Simulation summary

hydroxylated monoclinic HfO2(-111), with 2.3 terminal OH and 2.3 bridging OH per nm², C atom (in CH3O3S; bonded to 3 H and S) of the adsorbed product of the step OH* + MeSO3H → O3SMe* + H2O, coverage 0.76 per nm² by HSE06 ΔSCF on r²SCAN+rVV10 geometries (remark: its lab check passed, but had no case like this; the product may have lower forms) => BE(C 1s) relative to E_vac of the surface prior to adsorption (single-line experimental calibration) 291.37 eV
clean W(110) surface, C atom (in CO; bonded to O, and to 3 W of the surface) of reacted Mo(CO)6 (split into C5MoO5 (on W) and CO (on W)), surface coverage 0.88 nm⁻² by RPBE ΔSCF on r²SCAN+rVV10 geometries (remark: its lab check passed, but had no case like this; other products may be lower) => carbon 1s electron binding energy below the Fermi level after calibration against a single experimental peak 285.16 eV
clean Rh(111) surface, C atom (bonded to 2 C and N, and to Rh of the surface) of intact adsorbed aniline, surface coverage 1.01 nm⁻² by RPBE ΔSCF on r²SCAN+rVV10 geometries (remark: its lab check passed, but had no case like this) => carbon 1s electron binding energy below the Fermi level after calibration against a single experimental peak 285.68 eV
p(2×1)-O/Mo(110) (0.5 ML, threefold hollow), C atom (in CH3S; bonded to 3 H and S) of reacted MeSH (split into CH3S (on Mo) and H (on Mo)), surface coverage 0.89 nm⁻² by r²SCAN ΔSCF on r²SCAN+rVV10 geometries (remark: its lab check passed, but had no case like this; other products may be lower) => carbon 1s electron binding energy below the Fermi level after calibration against a single experimental peak 284.55 eV
α-quartz SiO2(0001) with 9.7 geminal silanols per nm², C atom (in a molecule with no bond to the surface; bonded to 3 H and N; one of 2 alike) of intact adsorbed HNMe2, coverage 0.70 per nm² by HSE06 ΔSCF on r²SCAN+rVV10 geometries (remark: its lab check passed, but had no case like this) => BE(C 1s) relative to E_vac of the surface prior to adsorption (single-line experimental calibration) 292.40 eV
p(2×2)-O/Ir(111) (0.25 ML, fcc hollow), C atom (bonded to 3 H and C; one of 2 alike) of intact adsorbed acetone, surface coverage 0.98 nm⁻² by RPBE ΔSCF on r²SCAN+rVV10 geometries => carbon 1s electron binding energy below the Fermi level after calibration against a single experimental peak 284.75 eV
O-precovered Ru(0001) (0.25 ML, hcp sites, 2×2), C atom (in C14H17Ru; bonded to 3 H and C) of the adsorbed product of the step Ru(EtCp)2 → C14H17Ru* + H* (Ru(EtCp)2 dissociates at a C-H bond of an ethyl's CH3), surface coverage 0.99 nm⁻² by PBEsol ΔSCF on r²SCAN+rVV10 geometries (remark: its lab check passed, but had no case like this; the product may have lower forms) => carbon 1s electron binding energy below the Fermi level after calibration against a single experimental peak 284.32 eV
AlN(10-10) fully covered with Al-NH2 and N-H groups (one NH2 per top Al, one H per top N), C atom (in CH3Al; bonded to 3 H and Al) of the adsorbed product of the step N-H* + N-AlMe2* → (N)2AlMe* + CH4 (earlier: AlMe3 monomer binds at N-H and loses Me as CH4), surface coverage 1.08 nm⁻² by r²SCAN ΔSCF on r²SCAN+rVV10 geometries (remark: its lab check passed, but had no case like this; the product may have lower forms) => BE(C 1s) relative to E_vac of the surface prior to adsorption (single-line experimental calibration) 287.95 eV
CoSi2(111) (bare, Si-Co-Si termination), C atom (bonded to 3 H and C; one of 4 alike) of intact adsorbed SiH2(NEt2)2, surface coverage 0.91 nm⁻² by RPBE ΔSCF on r²SCAN+rVV10 geometries (remark: its lab check passed, but had no case like this; partly dissociated, with a bond stretched by over 18%; at best metastable, as a reacted form is lower) => carbon 1s electron binding energy below the Fermi level after calibration against a single experimental peak 284.54 eV
bare Pnma-NiSi(010) (shortest cell edge along b), C atom (in C8H13Pt; bonded to 3 C and Pt) of reacted Pt(MeCp)Me3 (split into C8H13Pt (on Si) and CH3 (on Si)), surface coverage 0.89 nm⁻² by RPBE ΔSCF on r²SCAN+rVV10 geometries (remark: its lab check passed, but had no case like this; the thin slab distorts; the surface is metastable, as it has a lower form; other products may be lower; a charge-transfer final state, so the main line may lie higher) => carbon 1s electron binding energy below the Fermi level after calibration against a single experimental peak 285.07 eV
gaseous trifluoroacetylacetone (enol) (Htfac), C atom (bonded to O and 2 C; C-O 1.24 Å, C-C 1.41 to 1.54 Å), gas phase, single molecule by HSE06 ΔSCF on r²SCAN+rVV10 geometries => C 1s binding energy (referenced to the vacuum level, calibrated to one measured line) 293.89 eV, C 1s binding energy shift relative to C bonded to 4 H in gas-phase CH4 3.05 eV
gaseous tris(acetylacetonato)iridium (Ir(acac)3), C atom (bonded to O and 2 C; one of 6 alike), gas phase, single molecule by RPBE ΔSCF on r²SCAN+rVV10 geometries (remark: its lab check passed, but lacked some of these elements) => C 1s binding energy (referenced to the vacuum level, calibrated to one measured line) 291.25 eV, C 1s binding energy shift relative to C bonded to 4 H in gas-phase CH4 0.41 eV
hydroxylated α-Al2O3(0001), with 15.3 bridging OH per nm², C atom (in C9H24HfN3; bonded to 3 H and N; one of 3 alike) of the adsorbed product of the step O-H* + Hf(NEtMe)4 → O-Hf(NEtMe)3* + HNEtMe, coverage 0.73 per nm² by PBEsol ΔSCF on r²SCAN+rVV10 geometries (remark: its lab check passed, but had no case like this; the product may have lower forms) => BE(C 1s) relative to E_vac of the surface prior to adsorption (single-line experimental calibration) 289.26 eV
pristine RuAl (110) facet, C atom (bonded to 2 H, N and C; C-N 1.43 Å, C-C 1.51 Å) of intact adsorbed SiH3(NEt2), surface coverage 1.00 nm⁻² by r²SCAN ΔSCF on r²SCAN+rVV10 geometries (remark: its lab check passed, but had no case like this; at best metastable, as a reacted form is lower) => carbon 1s electron binding energy below the Fermi level after calibration against a single experimental peak 285.38 eV
a-Si3N4 with 4.3 NH2/nm² and 4.3 NH/nm², C atom (in CH3; bonded to 3 H, and to Si of the surface) of reacted InMe3 (split into C2H6In (on N) and CH3 (on Si)), surface coverage 0.86 nm⁻² by PBEsol ΔSCF on r²SCAN+rVV10 geometries (remark: its lab check passed, but had no case like this; one small patch, and a learned potential made the glass; the surface is metastable, as it has a lower form; other products may be lower) => BE(C 1s) relative to E_vac of the surface prior to adsorption (single-line experimental calibration) 288.31 eV
Si(100)-(2×1):Cl with Cl–Si–Si–Cl dimers, C atom (in CH3AlCl; bonded to 3 H and Al) of reacted AlMe2Cl (split into CH3AlCl2 (with Cl from the slab, with no bond to the surface) and CH3 (on Si)), surface coverage 0.85 nm⁻² by r²SCAN ΔSCF on r²SCAN+rVV10 geometries (remark: its lab check passed, but had no case like this; other products may be lower) => BE(C 1s) relative to E_vac of the surface prior to adsorption (single-line experimental calibration) 289.04 eV
pristine MgO (100) facet, C atom (in C2H3O2; bonded to 3 H and C) of reacted acetic acid (split into C2H3O2 (on Mg) and H (on O)), surface coverage 0.71 nm⁻² by r²SCAN ΔSCF on r²SCAN+rVV10 geometries (remark: other products may be lower) => BE(C 1s) relative to E_vac of the surface prior to adsorption (single-line experimental calibration) 289.85 eV
bare amorphous InGaZnO4, C atom (bonded to O and 2 C) of intact adsorbed hexafluoroacetylacetone (enol), coverage 0.86 per nm² by PBEsol ΔSCF on r²SCAN+rVV10 geometries (remark: its lab check passed, but had no case like this; one small patch, and a learned potential made the glass; at best metastable, as a reacted form is lower; a bond of the surface opens) => BE(C 1s) relative to E_vac of the surface prior to adsorption (single-line experimental calibration) 292.68 eV
bare C54-phase TiSi2(001), C atom (bonded to H, N and C, and to Si of the surface) of intact adsorbed pyrrole, surface coverage 0.64 nm⁻² by r²SCAN ΔSCF on r²SCAN+rVV10 geometries (remark: its lab check passed, but had no case like this; the thin slab distorts; the surface is metastable, as it has a lower form) => carbon 1s electron binding energy below the Fermi level after calibration against a single experimental peak 285.18 eV